Computed values

## Cs3SO4F (P-43m), neutral O vacancy, 36-atom cell, from the pure elements
r²SCAN+rVV10 results
remark: doubtful: it includes the strain energy of another functional's geometry
ΔE_f: 3.36 eV

## LiIr₂AgO₆ (R3), neutral V_Ir defect (site 1 of 2), relative to the pure elements, supercell of 40 atoms
DFT (LDA) results
remark: doubtful: it includes the strain energy of another functional's geometry
ΔE_f: 2.72 eV

## ordered TiPdNiIn₀.₅Al₀.₅ (P-4m2), neutral V_Pd defect, relative to the pure elements, supercell of 32 atoms
PET-OMat-S (machine-learned potential) results
ΔE_f: 1.45 eV

## TaMoCN (P-3m1), neutral Ta_Mo defect, relative to the pure elements, supercell of 32 atoms
WC results
remark: doubtful: it includes the strain energy of another functional's geometry
ΔE_f: -0.82 eV

## TiIrP (Pnma), neutral Oᵢ defect, relative to the pure elements, supercell of 24 atoms
DFT-PBEsol results
ΔE_f: -0.61 eV

## Sr₃Sc₂Cu₂O₅Se₂ (I4/mmm), neutral V_Cu defect, relative to the pure elements, supercell of 28 atoms
rVV10 results
remark: doubtful: it includes the strain energy of another functional's geometry
ΔE_f: -0.08 eV

## Ti2Si3C5 (Imm2), neutral H interstitial, 50-atom cell, from the pure elements
DFT-PBEsol results
ΔE_f: 0.31 eV

## ZrCuAl₂ (C2/m), neutral V_Zr defect (20-fold site), relative to the pure elements, supercell of 36 atoms
DFT-r2SCAN results
ΔE_f: 3.30 eV

## Y₃Pt₈Cu (P1), neutral Oᵢ defect, relative to the pure elements, supercell of 36 atoms
DFT-PBEsol results
remark: doubtful: a reported test of magnetic order or of stability may not show what is said of it
ΔE_f: -2.07 eV

## CuAl₇ (Fm-3m), neutral Cu_Al defect (next to 10 Al and 2 Cu), 64-atom simulation cell, Al-rich chemical potentials
DFT-r2SCAN results
ΔE_f: 0.04 eV

## YGaO₃ (C2/c), neutral Ga_Y defect (site 1 of 2), relative to the pure elements, supercell of 40 atoms
DFT (LDA) results
remark: doubtful: it includes the strain energy of another functional's geometry
ΔE_f: 5.30 eV

## MoGeO4 (I41md), neutral Mo vacancy, 24-atom cell, from the pure elements
r²SCAN+rVV10 results
remark: doubtful: it includes the strain energy of another functional's geometry
ΔE_f: 5.23 eV

## LaAs₅ (P2₁/m), neutral V_La defect, 36-atom simulation cell, As-rich chemical potentials
DFT-PBEsol results
ΔE_f: 1.61 eV

## RhHg₂ (P4/mmm), neutral V_Rh defect, 24-atom simulation cell, Rh-rich chemical potentials
DFT-PBEsol results
ΔE_f: 0.72 eV

## NaLuPd₆O₈ (Pm-3), neutral V_O defect, relative to the pure elements, supercell of 32 atoms
DFT-PBEsol results
ΔE_f: 3.02 eV

## ordered Zr₁.₅Ti₁.₅Au (Pmm2), neutral V_Zr defect (site 2 of 2), relative to the pure elements, supercell of 32 atoms
vdW-DF3-opt2 results
remark: doubtful: it includes the strain energy of another functional's geometry
ΔE_f: 1.96 eV

## SbSeCl (P2₁/m), neutral V_Se defect, relative to the pure elements, supercell of 24 atoms
DFT (LDA) results
ΔE_f: 1.24 eV

## K2LiSb (Cmcm), neutral Li interstitial, 32-atom cell, from the pure elements
MACE-MPA-0 (machine-learned potential) results
ΔE_f: 0.17 eV

## CrCoAl₅ (P4/mmm), neutral V_Cr defect, relative to the pure elements, supercell of 28 atoms
DFT-r2SCAN results
ΔE_f: 0.80 eV

## Cu₃Si (tricopper silicide) (C2/m), neutral V_Cu defect (site 2 of 3), 32-atom simulation cell, Cu-rich chemical potentials
DFT-r2SCAN results
ΔE_f: 0.70 eV

## InSb₃SeTe₅ (R3m), neutral V_Te defect (site 4 of 5), relative to the pure elements, supercell of 40 atoms
PET-OMAD-S (machine-learned potential) results
remark: doubtful: it includes the strain energy of another functional's geometry
ΔE_f: 1.21 eV

## Zr₄GaC₂ (Cmcm), neutral V_Ga defect, relative to the pure elements, supercell of 42 atoms
DFT-PBEsol results
ΔE_f: 2.74 eV

## TiRhCuAl (F-43m), neutral Cu vacancy, 32-atom cell, from the pure elements
DFT-HSE06 results
remark: doubtful: it includes the strain energy of another functional's geometry
ΔE_f: 0.68 eV

## TiTaNbCo₉ (Amm2), neutral V_Co defect (next to 8 Co, 2 Nb and 2 Ta), relative to the pure elements, supercell of 24 atoms
DFT-PBEsol results
remark: doubtful: the cells may differ in a second way, such as a distortion that only some of them made, so their differences needn't come from the stated change
ΔE_f: 2.08 eV